{"formula": "Ir(111)-(2×2) with 0.25 ML of O in fcc sites", "case": "surface Ir atom (bonded to O and 9 Ir, and to C of the adsorbate; 1.0 Å below the adsorbate-free surface's top heavy atom) beside reacted CoCp(CO)2 (split into C6H5CoO (on Ir) and CO (on Ir)), adsorbed at an areal density of 0.98/nm²", "xc": "r²SCAN+rVV10", "remark": "other products may be lower", "Ir–O bond length [Å]": 2.06, "shortest Ir–Ir bond [Å]": 2.63, "maximum bond distance r_max(Ir–Ir) [Å]": 2.91, "surface–adsorbate Ir–C bond length [Å]": 2.09}
{"formula": "baddeleyite-type HfO₂", "case": "Hfᵢ center, net magnetization 1 μB (q = +1), 0 μB (q = 0), metastable geometry for q = +1", "xc": "r2SCAN meta-GGA", "remark": "such values missed their lab check", "E(q = +1, Req of q = 0) − E(q = +1, Req of q = +1) [eV]": 0.70, "mean number of phonons emitted (Huang–Rhys factor) on relaxing in charge state +1 from the charge 0 geometry": 24, "effective vibrational energy ħΩ of the charge +1 state along the +1/0 configuration coordinate [meV]": 21, "E(q = 0, Req of q = +1) − E(q = 0, Req of q = 0) [eV]": 0.65, "mean number of phonons emitted (Huang–Rhys factor) on relaxing in charge state 0 from the charge +1 geometry": 21, "effective vibrational energy ħΩ of the charge 0 state along the +1/0 configuration coordinate [meV]": 21}
{"formula": "cubic BAs", "sg": "F-43m", "case": "P on As's site, neutral", "xc": "HSE06 hybrid DFT", "isotropic on-site force constant of P [eV/Å²]": 21.8}
{"formula": "MoSi₂", "sg": "I4/mmm, #139", "case": "Bᵢ center", "xc": "LAK + defect scattering theory", "remark": "not checked against measurements; only the initial slope, as a whole at.% may add far less; may not be converged with the cell's size", "Δρ0,avg/c in the dilute limit [μΩ cm per at.%]": 191}
{"formula": "H interstitial in amorphous In-Ga-O (In:Ga = 2:1)", "case": "independent structural model 3 with 180 atoms", "xc": "DD-PBE0 + transition-state theory with r²SCAN prefactors", "remark": "a learned potential made the glass; the activation energy is too high, to judge by measurements", "Ea of defect diffusion in charge state +1, 100–400 °C [eV]": 1.47, "log10 of the diffusion pre-exponential factor D0 in cm²/s, charge state +1, 100 to 400 °C": -0.9}
{"formula": "substitutional F at the O site in a-InGaZnO with In:Ga:Zn = 2:1:1", "case": "in place of an O atom that was bonded to Zn at 1.91 and 1.95 Å and In at 2.13 and 2.14 Å, Fermi level at the bottom of the conduction band, with 1/2 F₂ and 1/2 O₂ as references", "xc": "HISS", "remark": "a learned potential made the glass; not checked against measurements; one site in one model; may include the glass's own relaxation", "E_form, charge state +1 [eV]": -0.04}
{"formula": "Al(iPr-amd) adsorbed on Co(0001)", "case": "iPr-amd: N,N'-diisopropylacetamidinate", "xc": "optB88-vdW//rev-vdW-DF2", "remark": "the same calculation in rev-vdW-DF2 missed its lab check", "formation energy w.r.t. Al(s) + CH₄(g) + NH₃(g) + H₂(g) [eV]": 3.62}
{"formula": "gaseous GeCl2(thf)", "case": "thf: tetrahydrofuran", "xc": "PBE0-D3(BJ)", "shortest Ge-Cl bond length (center to ligand) [Å]": 2.224, "longest Ge–Cl distance from central atom to ligand [Å]": 2.250, "Ge-L bond length (L bound through O) [Å]": 2.157, "q_IAO of the central Ge [e]": 0.58, "atoms-in-molecules (AIM) charge of the central Ge atom [e]": 1.17}
{"formula": "alpha-quartz SiO₂", "case": "Va_Si-C_Si, charge 0, C1 symmetry, local vibrational mode: the 5th highest of 5, in a phonon gap", "xc": "r2SCAN meta-GGA", "remark": "its lab check passed, but had no case like this; may depend on the cell's size and k-points; may lie within the host's longitudinal optical band", "harm. freq. [cm-1]": 888, "harmonic wavenumber after ¹⁶O → ¹⁸O isotopic substitution of the defect's oxygen [cm-1]": 885}
{"formula": "pristine Pt(111)", "case": "surface Pt atom (bonded to H and 9 Pt; level with the adsorbate-free surface's top heavy atom; one of 3 alike) beside the adsorbed product of the step Ru(dmbd)(CO)3 → C9H9O3Ru* + H* (Ru(dmbd)(CO)3 dissociates at a C-H bond of one of the diene's methyls; dmbd = 2,3-dimethylbutadiene), adsorbed at an areal density of 0.94/nm²", "xc": "RPBE ΔSCF on r²SCAN+rVV10 geometries", "remark": "its lab check passed, but had no case like this; the program warned about the relaxation's electronic state; the product may have lower forms", "Pt 4f7/2 core-level binding energy relative to EF (calibrated against one experimental peak) [eV]": 70.87, "Pt 4f7/2 chemical shift referenced to the substrate's own Pt 4f7/2 line [eV]": -0.19}
{"formula": "aq. HO₂⁻ oxidation of SiF₃-SnH₃ (Si-Sn bond, cluster model for SiGeSn)", "case": "stepwise oxidation mechanism, 3 additional explicit waters, etchant concentration 1 mol/L", "xc": "ωB97M-V/SMD//B3LYP-D4", "remark": "this method missed its lab check", "ΔEel(TS4, H transfer) vs. separated reactants [kJ/mol]": -111.7, "electronic energy of the fourth intermediate relative to the separated reactants (with the bond broken and a new group on the center) [kJ/mol]": -111.3, "electronic energy of the fifth transition state relative to the separated reactants (H transfer) [kJ/mol]": -95.6, "electronic energy of the fifth intermediate relative to the separated reactants (with the bond broken and a new group on the center) [kJ/mol]": -111.4, "electronic energy of the sixth transition state relative to the separated reactants (Si-Sn forms) [kJ/mol]": -91.6, "electronic energy of the sixth intermediate relative to the separated reactants (adduct) [kJ/mol]": -110.1}
{"formula": "clean Si(001)-2×1", "case": "reaction AsH3(g) → AsH2* + H* (dissociative adsorption; AsH2 goes to the Si atom and H to the C atom) at the two atoms of one dimer (bare Si and bare C), 2.36 nm² cell", "xc": "r²SCAN+rVV10", "R(As-Si) in the transition-state geometry, new bond [Å]": 2.42, "R(H-C) in the transition-state geometry, new bond [Å]": 1.88, "TS bond length of the As–H bond that is cleaved [Å]": 1.60, "lower-bound estimate of the transition structure's imaginary frequency [cm-1]": 1022}
{"formula": "Cl–Te pair (neutral atoms, isolated)", "case": "zero of energy at infinitely separated atoms, lowest electronic state obtained", "xc": "scalar-relativistic ωB97M-V", "remark": "not checked against measurements", "V(r = 1.2 Å) [eV]": 71.38, "V(r = 1.3 Å) [eV]": 47.20, "V(r = 1.4 Å) [eV]": 30.27, "V(r = 1.5 Å) [eV]": 18.62, "V(r = 1.6 Å) [eV]": 10.74, "V(r = 1.8 Å) [eV]": 2.049}
{"formula": "diamond-cubic Ge", "sg": "Fd-3m", "case": "Cr on Ge's site, net spin 3 μB at charge -1 and 4 μB at charge -2", "xc": "HSE06 hybrid DFT", "remark": "this level is far from its measurements; such energies were too low in their lab check", "E_abs for electron photoemission to the conduction band from q = -2 (vertical) [eV]": 0.15, "vertical luminescence energy for valence-band hole capture, initial defect charge -2 [eV]": 0.64}
{"formula": "bare Ru(0001)", "case": "reaction [C4H7O]* + Ru(chd)(CO)3 → [C4H7O]Ru(chd)(CO)2* + CO (Ru(chd)(CO)3 = tricarbonyl(1,3-cyclohexadiene)ruthenium) at a full inhibitor layer of butanal (bound by butanal → C4H7O* + ½ H2; 3.8 per nm²), less one molecule per cell,, 1.57 nm² cell", "xc": "r²SCAN+rVV10", "net Bader charge of the reacting O atom at the TS [e]": -1.14, "net Bader charge of the reacting Ru atom at the TS [e]": 0.53, "net Bader charge of the reacting C atom at the TS [e]": 1.16}
{"formula": "Pca2₁ ZrO₂ with 6.25% La on cation sites, compensated by vacancies on 1.56% of O sites", "case": "biaxially strained (-3%) (111) film, one Zr₃₀La₂O₆₃ special quasi-random supercell, monodomain state, direction 1 the long axis and direction 3 the polar axis, with P measured from fluorite", "xc": "r²SCAN+rVV10", "remark": "not checked against measurements", "stiffness matrix element C11 [GPa]": 385, "stiffness matrix element C22 [GPa]": 366, "stiffness matrix element C33 [GPa]": 373, "stiffness matrix element C23 [GPa]": 128, "stiffness matrix element C13 [GPa]": 142, "stiffness matrix element C12 [GPa]": 167}